Calculated properties

The etch step (*Si)Ge(OH)3 + H2O(g) → *SiH + Ge(OH)4(g) (H2O breaking the last Ge-Si back bond; once the site has reacted with 2 H2O) on (100) surface of Si0.5Ge0.5 in the 2×1 reconstruction with one H at each end of every dimer (at the germanium atom originally bound to oxygen at 1.78, 1.79 and 1.80 Å and to silicon at 2.39 Å, with the 2.39 Å bond being cleaved, 1.22 nm² slab model) was studied in r²SCAN+rVV10 (remark: its k-points omit Γ, so the gap may be too wide; one random arrangement of the alloy), where its E_HOMO − E_vac of the slab before reaction equals -5.00 eV and its lowest unoccupied level of the slab relative to the vacuum level before reaction equals -3.21 eV.

The etch step (*O)3SiF + H2O(g) + H2O(g) → (*O)2SiF(OH) + *OH + H2O(g) (H2O breaking the Si-O back bond, with a second H2O as the proton's relay) on amorphous SiO2 with a surface OH density of 4.1 nm⁻² (cleavage of the 1.61 Å bond of the Si initially coordinated by F at 1.58 Å and O at 1.60, 1.61 and 1.63 Å, cell area 1.45 nm²) was studied in r²SCAN+rVV10 (remark: one patch of a glass that a learned potential made; one site of one small amorphous model; other bonds change too; the reference surface relaxed to a lower form; the surface is metastable, as it has a lower form), where its slab HOMO energy vs. vacuum after reaction, with any gas-phase product removed equals -8.05 eV, its slab LUMO energy vs. vacuum after reaction, with any gas-phase product removed equals -1.68 eV and its change in supercell dipole along the outward surface normal, from the pre-reaction surface to the post-reaction surface free of gaseous products equals 0.28 e Å.

Within r²SCAN+rVV10, the etch step CH3Cl(g) → CH3 (on 1 O) + Cl (on 2 Zn) (CH3Cl breaking its C-Cl bond) on clean wurtzite ZnO(10-10) surface (lateral cell size: 1.34 nm²) is found to have an E_HOMO − E_vac of the slab before reaction of -5.91 eV, a lowest unoccupied level of the slab relative to the vacuum level before reaction of -4.68 eV and a transition-state shift in the cell's outward dipole moment, referenced to the surface before the step of -0.04 e Å.

Within r²SCAN+rVV10, the reaction SiF4(g) → SiF3* + F* (dissociative adsorption) at the two atoms of one dimer (bare Si and bare Si) on otherwise H-covered Si(001)-2×1 (2.36 nm² cell) (remark: its k-points omit Γ, so the gap may be too wide) is found to have an E_HOMO − E_vac of the slab before the reaction step of -5.15 eV and a slab LUMO energy relative to vacuum before the reaction step of -3.98 eV.

The etch step *Mg + *OH + HBr(g) → *Mg-Br + H2O(g) (HBr turning OH into H2O; once the site has reacted with 1 HBr) on bare (100)-oriented MgO substrate (lateral cell size: 1.41 nm²) was studied in r²SCAN+rVV10, where its slab HOMO energy vs. vacuum after reaction, with any gas-phase product removed equals -5.76 eV, its slab LUMO energy vs. vacuum after reaction, with any gas-phase product removed equals -2.60 eV and its change in supercell dipole along the outward surface normal, from the pre-reaction surface to the post-reaction surface free of gaseous products equals -0.24 e Å.

Within r²SCAN+rVV10, the etch step (*N)2(*NH)Si(OH) + HF(g) + H2O(g) → (*N)(*NH)SiF(OH) + *NH + H2O(g) (HF breaking the Si-N back bond (to *N), with H2O as the proton's relay) on β-Si3N4(0001) with 6.0 OH and 6.0 NH per nm² (1.50 nm² cell) (remark: one edge is a state of the slab's back; the surface is metastable, as it has a lower form) is found to have an E_HOMO − E_vac of the slab before reaction of -6.62 eV, a lowest unoccupied level of the slab relative to the vacuum level before reaction of -1.99 eV, a slab HOMO energy vs. vacuum after reaction, with any gas-phase product removed of -6.41 eV and a slab LUMO energy vs. vacuum after reaction, with any gas-phase product removed of -1.77 eV.

A neutral Sn atom on Si's site in H-covered Si(001)-2×1 (2.36 nm² cell) was studied in r²SCAN+rVV10 (remark: its k-points omit Γ, so the gap may be too wide), where its highest occupied level of the slab (with Sn in the third atomic layer (between the dimer rows), relative to vacuum) equals -5.01 eV, its lowest unoccupied level of the slab (with Sn in the third atomic layer (between the dimer rows), relative to vacuum) equals -3.65 eV, its highest occupied level of the slab (with Sn in the third atomic layer (under a dimer row), relative to vacuum) equals -5.03 eV and its lowest unoccupied level of the slab (with Sn in the third atomic layer (under a dimer row), relative to vacuum) equals -3.67 eV.

A full inhibitor layer of aniline (bound by aniline + OH* → C6H6N* + H2O) on OH-terminated a-WO3 (4.1 OH/nm²) as a model for tungsten native oxide (inhibitor coverage 2.7 nm⁻² (molecules), 1.46 nm² cell) was studied in r²SCAN+rVV10 (remark: one patch of a glass that a learned potential made; this layer may not form), where its E_HOMO − E_vac of the slab equals -5.33 eV and its vacuum-referenced conduction band minimum (CBM) of the slab equals -4.34 eV.

Within HSE06//r²SCAN+rVV10, one-layer-thick MoS2 with 8.6 × 10¹⁴ S atoms/cm² each replaced by 2 O (in-plane supercell area: 1.40 nm2) (remark: a rebuilt layer, which a real surface needn't reach) is found to have a HOMO level of the slab relative to vacuum of -7.71 eV and a lowest unoccupied state of the slab, referenced to the vacuum level of -6.53 eV.

The reaction Ga(CH3)3(g) → Ga(CH3)2* + CH3* (dissociative adsorption; Ga(CH3)2 goes to the P atom and CH3 to the Ga atom) at two bonded surface atoms (bare Ga and bare P) on clean GaP(110) (1.25 nm² cell) was studied in r²SCAN+rVV10 (remark: its k-points omit Γ, so the gap may be too wide), where its E_HOMO − E_vac of the slab before the reaction step equals -5.79 eV and its slab LUMO energy relative to vacuum before the reaction step equals -3.92 eV.

CoCl2(10-14) (1.49 nm² cell) was studied in r²SCAN+rVV10, where its HOMO level of the slab relative to vacuum equals -6.66 eV and its lowest unoccupied state of the slab, referenced to the vacuum level equals -5.10 eV.

initially bare monoclinic HfO2(-111), after adsorbing 3.1 HBr per nm² (1.31 nm² cell) was studied in r²SCAN+rVV10 (remark: a rebuilt layer, which a real surface needn't reach), where its HOMO level of the slab relative to vacuum equals -7.13 eV and its lowest unoccupied state of the slab, referenced to the vacuum level equals -2.82 eV.

Within r²SCAN+rVV10, fluorinated bixbyite In2O3(111), with 3.4 bridging F per nm², after replacing 2.3 O per nm² by 2 F each (in-plane supercell area: 1.78 nm2) (remark: a rebuilt layer, which a real surface needn't reach) is found to have a HOMO level of the slab relative to vacuum of -7.56 eV and a lowest unoccupied state of the slab, referenced to the vacuum level of -5.72 eV.

Within r²SCAN+rVV10, the etch step (*C)3SiH + H2O(g) → (*C)3Si(OH) + H2(g) (H2O replacing H) on 4H-SiC(0001) with a monolayer of H (one on each outermost Si atom) (lateral cell size: 0.98 nm²) (remark: on the hexagonally stacked one of this polytype's two terraces) is found to have a slab HOMO energy vs. vacuum after reaction, with any gas-phase product removed of -6.02 eV, a slab LUMO energy vs. vacuum after reaction, with any gas-phase product removed of -3.20 eV and a change in supercell dipole along the outward surface normal, from the pre-reaction surface to the post-reaction surface free of gaseous products of 0.06 e Å.

the LaF3 surface with (0001) orientation (in-plane supercell area: 1.33 nm2) was studied in r²SCAN+rVV10, where its HOMO level of the slab relative to vacuum equals -8.97 eV and its lowest unoccupied state of the slab, referenced to the vacuum level equals -2.04 eV.

The reaction NH2* + H* → NH3(g) (recombinative desorption) at two neighbouring top atoms (Al-NH2 and Al-H) on otherwise H-covered AlN(0001) (H on three top atoms in four, 1.00 nm² cell) was studied in r²SCAN+rVV10 (remark: its k-points omit Γ, so the gap may be too wide; the surface rearranged as it relaxed), where its E_HOMO − E_vac of the slab before the reaction step equals -7.56 eV, its slab LUMO energy relative to vacuum before the reaction step equals -3.36 eV and its slab HOMO energy vs. vacuum after reaction (any gas-phase product removed) equals -5.61 eV.

germanium (100) surface, initially bare with p(2×2) buckled dimers, with 6.3 × 10¹⁴ Cl atoms/cm² adsorbed (in-plane supercell area: 1.28 nm2) was studied in HSE06//r²SCAN+rVV10 (remark: r2SCAN+rVV10 missed its lab check on level shifts), where its HOMO level of the slab relative to vacuum equals -6.66 eV and its lowest unoccupied state of the slab, referenced to the vacuum level equals -4.92 eV.

An inhibitor layer of pyridine (bound by pyridine → pyridine*) on w-CoO(0001) with a bridging OH density of 5.7 × 10¹⁴ cm⁻² (Co native oxide model) (inhibitor coverage 0.7 nm⁻² (molecules), 1.40 nm² cell) was studied in r²SCAN+rVV10 (remark: this layer may not form), where its E_HOMO − E_vac of the slab equals -3.71 eV and its vacuum-referenced conduction band minimum (CBM) of the slab equals -2.77 eV.

Within HSE06//r²SCAN+rVV10, initially unmodified, bare monoclinic ZrO2(-111) in which 3.0 O per square nanometre have each given way to 2 Cl (in-plane supercell area: 1.33 nm2) is found to have a HOMO level of the slab relative to vacuum of -8.25 eV and a lowest unoccupied state of the slab, referenced to the vacuum level of -3.79 eV.

Within HSE06-D3(BJ)//r²SCAN+rVV10, α-AlF3(01-12), five-coordinated site (in-plane supercell area: 1.92 nm2) is found to have a HOMO level of the slab relative to vacuum of -11.37 eV and a lowest unoccupied state of the slab, referenced to the vacuum level of -3.17 eV.

Within r²SCAN+rVV10, the etch step (*O)SiF3 + HF(g) → *OH + SiF4(g) (HF breaking the last Si-O back bond; once the site has reacted with 2 HF; the site also has a dative bond to *NH2) on amorphous Si2N2O surface with 1.7 NH2/nm², 3.4 OH/nm² and 3.4 NH/nm² (at the Si that starts bonded to F at 1.64, F at 1.64, F at 1.67, N at 1.75 and O at 1.77 Å, whose 1.77 Å bond breaks, 1.18 nm² cell) (remark: its edge-sharing tetrahedra may be unusually reactive; one patch of a glass that a learned potential made; one site of one small amorphous model; other bonds change too; the reference surface relaxed to a lower form; the surface is metastable, as it has a lower form) is found to have a slab HOMO energy vs. vacuum after reaction, with any gas-phase product removed of -5.28 eV, a slab LUMO energy vs. vacuum after reaction, with any gas-phase product removed of -1.00 eV and a change in supercell dipole along the outward surface normal, from the pre-reaction surface to the post-reaction surface free of gaseous products of 0.53 e Å.

The etch step *AlF2 + *O + HF(g) + HF(g) → *AlF2-F + *O-H + HF(g) (HF splitting its H-F bond over AlF2 and O, with a second HF as the proton's relay) on a-Al2O3 with a surface fluorine concentration of 7.2 at./nm² (site whose aluminum atom initially binds F, F, O and O at 1.65, 1.72, 1.79 and 1.82 Å respectively, in-plane cell area 1.11 nm²) was studied in r²SCAN+rVV10 (remark: one patch of a glass that a learned potential made; one site of one small amorphous model; the surface is metastable, as it has a lower form), where its E_HOMO − E_vac of the slab before reaction equals -8.38 eV, its lowest unoccupied level of the slab relative to the vacuum level before reaction equals -3.91 eV and its transition-state shift in the cell's outward dipole moment, referenced to the surface before the step equals 0.17 e Å.

The reaction SiH4(g) → SiH3* + H* (dissociative adsorption; SiH3 goes to the P atom and H to the In atom) at two top atoms that surface each other across a trough (bare In and bare P) on clean InP(110) (1.47 nm² cell) was studied in r²SCAN+rVV10 (remark: its k-points omit Γ, so the gap may be too wide), where its E_HOMO − E_vac of the slab before the reaction step equals -5.61 eV and its slab LUMO energy relative to vacuum before the reaction step equals -3.66 eV.

Within r²SCAN+rVV10, a full inhibitor layer of aniline (bound by aniline + OH* → C6H6N* + H2O) on amorphous InGaZnO4 with 6.9 OH per nm² (1.16 nm² cell, 4.3 molecules per nm²) (remark: one patch of a glass that a learned potential made; sensitive to the site; the slab has a lower form) is found to have an E_HOMO − E_vac of the slab of -4.80 eV and a vacuum-referenced conduction band minimum (CBM) of the slab of -4.15 eV.